DFT results

compound	symmetry	method	result
PtPdEuCaGe<sub>6</sub>	Amm2	PBEsol	density ρ 7.884 g/cc; mean nearest-neighbor separation 2.608 Å; unit-cell parameter a 6.242 Å; unit cell dimension b 6.268 Å; cell parameter along the c axis 10.01 Å; mean nearest-neighbour (NN) distance of europium for a coordination number of 17 3.361 Å
Ba2CaAu	P4/mmm	r2SCAN	density ρ 4.979 g/cc; mean nearest-neighbor separation 3.581 Å; unit-cell parameter a 4.045 Å; cell parameter along the c axis 10.43 Å; Ca-site bond length averaged over the 12 nearest neighbours 4.275 Å